Cl interstitial in amorphous In-Ga-O (In:Ga = 2:1), at a site where it rests at charge -1 as a chloride ion, with Cl bonded to In at 2.47 Å, Ga at 2.70 Å, In at 2.83 Å, Fermi level at the conduction band minimum, against ½Cl2 | HSE (remark: a learned potential made the glass; not checked against measurements; one site in one model; includes a lasting rearrangement of the glass) | E_f (q = -1) -0.24 eV
gaseous SnF(OH)2⁺, singlet, cation of: fluorodihydroxotin | ωB97X-D3(BJ) | zero point energy (ZPE) 0.790 eV | lowest harmonic vibrational wavenumber 139 1/cm | highest harmonic frequency ω_max 3785 1/cm
amorphous In-Ga-Zn oxide (In:Ga:Zn = 4:1:1), O atom (bonded to 4 In; 2.92 Å from the defect) at interstitial H (charge +1; as a hydroxyl; nearest metals In at 2.7 Å, Ga at 2.7 Å, In at 2.7 Å, In at 2.8 Å and In at 2.9 Å) | r²SCAN (remark: such values missed their lab check; a learned potential made the glass) | ¹⁷O quadrupole coupling constant (C_Q) 1.11 MHz | EFG asymmetry parameter η 0.23
a regular Ga-O bond near the interface of amorphous Al2O3 on amorphous InGaZnO4, 1.1 Å into the amorphous InGaZnO4 from interface 2, total charge 0, reaction: Ga-O + H2 → Ga-H + H-O | RPBE (remark: one path at one site in one model; may include a change elsewhere in the stack; the bonds that change differ from those named; not checked against measurements) | energy of the initial state with respect to the neutral site plus free H2 1.75 eV | E_TS relative to neutral site + H2(g) 2.43 eV | energy change from the isolated neutral site and gaseous H2 to the final state 2.41 eV
gas-phase reaction e + WH → H⁺ + W + 2e | CCSD(T)//ωB97X-D3(BJ) (remark: not checked against measurements; a ground state's spin is unsure) | 0 K thermochemical threshold energy 16.41 eV
tetragonal BaTiO3 in P4mm, Mg on Ba's site | DD-RSH-CAM (remark: the perfect host is probably unstable at 0 K) | distance between Mg and its nearest neighbor O in the +4 charge state 1.99 angstrom | Mg dopant offset from the lattice site at q = +4 0.88 angstrom | distance between Mg and its nearest neighbor O in the +2 charge state 2.02 angstrom | Mg dopant offset from the lattice site at q = +2 0.95 angstrom | distance between Mg and its nearest neighbor O in the 0 charge state 2.01 angstrom | Mg dopant offset from the lattice site at q = 0 1.15 angstrom
pristine ruthenium (0001) substrate, C atom (bonded to H, 2 C and Pt; one of 2 alike) of intact adsorbed Pt(MeCp)Me3, 0.99 nm⁻² coverage | r2SCAN ΔSCF on r2SCAN+rVV10 geometries (remark: its lab check passed, but had no case like this; partly dissociated, with a bond stretched by over 18%; at best metastable, as a reacted form is lower) | Fermi-referenced C 1s XPS binding energy calibrated to a single measured peak 284.22 eV
homogeneous gas-phase protolytic reaction between GeH4 and N2H4 producing GeH3NHNH2 and H2 | ωB97X-D3(BJ) | length of the first reactant's germanium–hydrogen bond undergoing reaction 1.53 angstrom | Ge–H Mayer bond order in the first reactant (reacting bond) 0.96 | Hirshfeld charge of Ge in the first reactant 0.24 e | length of the hydrogen–nitrogen bond that reacts in the second reactant 1.02 angstrom | H-N Mayer BO (reacting bond, reactant 2) 0.99
rutile (titanium dioxide), Cu-on-Ti substitution, charge -1, spin 1, about D2h symmetry, nucleus: O with 2 Ti at 1.90 to 1.92 Å and 1 Cu at 1.99 Å, 1.99 Å from the atom with the most spin, mean of 4 alike | HSE | isotropic ¹⁷O HFCC -25.7 MHz | electron–nuclear dipolar coupling constant T for ¹⁷O (A∥ = A_iso + 2T) -12.9 MHz | ¹⁷O quadrupole coupling constant -3.95 MHz | EFG asymmetry parameter η 0.70 | local spin population from Voronoi analysis 0.151 electrons | PAW-sphere s spin population of the atom 0.007 electrons
migration of the N atom deeper into Mo at its (110) surface, N coverage 10.7 nm⁻² (6 per cell), least strongly bound atom, lowest-energy subsurface site at depth ≤ 2.15 Å → lowest-energy site at depth 2.15–4.3 Å, others stay on the surface | RPBE on rescaled rev-vdW-DF2 geometries (remark: not checked against measurements) | effective barrier for the overall process, ZPE not included 1.69 eV
4H-silicon carbide in P6_3mc, Mn at an interstitial site | r²SCAN (remark: a lower state may be missing) | no. of unpaired e⁻ (charge +2) 1 | no. of unpaired e⁻ (charge +1) 0.0 | no. of unpaired e⁻ (charge 0) 3 | no. of unpaired e⁻ (charge -1) 2 | Mn site-projected magnetic moment inside the PAW augmentation sphere, defect charge +2 0.90 Bohr magnetons | Mn site-projected magnetic moment inside the PAW augmentation sphere, defect charge 0 2.17 Bohr magnetons
the gas-phase dissociative electron attachment e⁻ + c-C4F7 → C4F6⁻ (SMILES FC1(F)[C]C(F)(F)C1(F)F) + F, parent molecule: heptafluorocyclobutyl radical | PBE0-D3(BJ)//ωB97X-D3(BJ) (remark: not checked against measurements) | 0 K thermochemical threshold energy 2.32 eV
gas-phase protolysis Ir(EtCp)(chd) + HCOOH → Ir(HCOO)(chd) + EtCpH, EtCpH: 1-ethylcyclopentadiene, chd: 1,3-cyclohexadiene | PW6B95-D3(BJ)//ωB97X-D3(BJ) (remark: the same calculation in ωB97M-V missed its lab check on activation energies) | enthalpy of activation at 298 K (singlet pathway, from separated reactants) 144.2 kJ mol⁻¹
In adatom defect in free-standing monolayer MoSe2 (2H phase) | dielectric-dependent range-separated hybrid r2SCAN (remark: such values missed their lab check) | trap level E_t − E_v (+1/0) 1.64 eV | trap depth E_c − E_t (+1/0) 0.79 eV | CTL (+1/0) w.r.t. vacuum -4.34 eV
gaseous Co(tmeda)(hfac)2, from the crystal with space group P21/c, 4 formula units per primitive cell | rev-vdW-DF2 | permanent electric dipole moment (μ) 7.78 D | ⟨Co–O⟩ 2.014 angstrom | ⟨Co–N⟩ 2.192 angstrom
aluminum nitride, vacancy–Ga defect pair (Vac_N–Ga_Al), ground-state structure at each charge state q | DD-r2SCAN (remark: not checked against measurements) | relaxation volume in charge state 0 0.9 Å³ | dE_f/dε for biaxial strain in the (001) plane, tension positive, q = 0 -6 meV/% | lowest slope of formation energy vs. tensile strain among defect orientations, uniaxial stress along [100], charge 0 -36 meV/% | strain derivative of the defect formation energy for uniaxial stress along [100] (tensile strain positive), charge state 0, maximum over defect orientations 25 meV/%